DFT results

Task: estimate the GFN1-xTB (tight binding) result for wurtzite Si₀.₅Ge₀.₅ (uniaxial [112̄0] strain of +1.2%).
Answer: strain energy E_s 1.094 meV per atom and axial stress under uniaxial loading (tensile positive) 1.248 GPa